DFT results

formula; symmetry; system; functional; remark; result; experimental value
Mg13Zn4O17; I4/m, no. 87; -; HSE06; -; formation energy -2.48 eV/atom; -
(12-32) Zr2Fe3Co surface; R-3m, no. 166; -; r²SCAN; -; surface energy 2.44 J/m2; -
CuGaSi2P4; I-4, no. 82; -; r²SCAN; -; volume 18.4 Å³/atom; -
CuGe2P3; Cc; (100) surface; r²SCAN; may be polar; surface energy 0.97 J/m2; -
Na2(BH4)Cl; P4/nbm; -; r2SCAN+rVV10; -; formation energy -0.83 eV/atom; -
BiGaHf2Ti4O16; P2, no. 3; -; r2SCAN+rVV10; -; bulk modulus 178 GPa; -
K2PdS; Cmme, no. 67; -; HSE06; -; theoretical band gap 2.10 eV; -
(04-1) copper(II) chromate surface; P-1, no. 2; -; r2SCAN+U+rVV10; -; surface energy 0.49 J/m2; -
platinum; Fm-3m, no. 225; -; LDA; -; "shear modulus 67 GPa; Young's modulus 186 GPa"; shear modulus 64 GPa (fcc), Young's modulus 166 GPa (fcc)
CaTh4(AsO4)6; C2, no. 5; neutral O vacancy; r²SCAN; -; change of the net moment by a vacancy 0.00 μB; -
(001) LiW3Si6 surface; P4/nmm, no. 129; -; r2SCAN+rVV10; -; work function 3.20 eV; -
(101) Cu6SnWS8 surface; P-4m2, no. 115; -; r²SCAN; -; surface energy 0.49 J/m2; -